Computed values

hydroxylated monoclinic HfO2(-111), with 2.3 terminal OH, 2.3 bridging OH and 2.3 H2O per nm², etch step *Hf + *OH + HF(g) + HF(g) → *Hf-F + HF(g) + H2O(g) (HF turning OH into H2O, with a second HF as the proton's relay), 1.31 nm² cell / r2SCAN+rVV10 (remark: not checked against measurements; a better way to the gas may need less; the product is barely a minimum) / desorption energy of both gaseous products: 2.18 eV